First-principles data

Crystal; Space group; System; Theory; Remark; Result
SrB2PbO6; R-3; -; BEEF-vdW; -; formation energy from the elements -2.22 eV/atom
Hg2Pt2Ga; Immm; -; mBEEF; doubtful: it includes the strain energy of another functional's geometry; formation energy from the elements -0.22 eV/atom
Fr2NiF6; Fm-3m; -; GGA-PBEsol; -; me* 5.15 m_e
spinel ZnGa2O4; Fd-3m; +1.6% uniaxial strain along [001]; PBEsol+U; -; me* 0.24 m_e
Ag2Al2S3Te; C2; +1.6% uniaxial strain along [001]; PBE0; -; computed band gap 3.27 eV
MgLuCu2; Cmcm; -; GGA-PBEsol; -; formation energy from the elements -0.12 eV/atom
NbV2Si; Ama2; -; GGA-PBEsol; -; formation energy from the elements -0.43 eV/atom
Ga2BN3; Imm2; at 2.5 GPa; revTPSS; -; computed band gap 2.56 eV